Computed values

We ran DFT-HSE06 on Ca2(CN2)F2 (No. 164) and found that its average volume per atom is 14.3 Å³/atom.
When the (012) surface of Ta2BeSi (No. 11) is calculated with the study of adsorption in HSE06 (starting from r2SCAN's structures), the HSE06 ΔE_ads(H) is -1.272 eV.